crystal & system & functional & remark & ¹⁷O quadrupolar coupling constant C_Q [MHz] \\
\hline
InGaZnO4 in a low-density amorphous state at 5.53 g/cm³ & O atom (bonded to 1 In and 2 Ga; 2.92 Å from the defect) at interstitial H (charge -1; as H on metal; nearest metals In at 1.8 Å, In at 2.3 Å, Ga at 3.2 Å, Zn at 3.5 Å and Ga at 3.5 Å) & HSE06 on r2SCAN geometries & such values missed their lab check; a learned potential made the glass; usually not the lowest form at this charge & 5.93 \\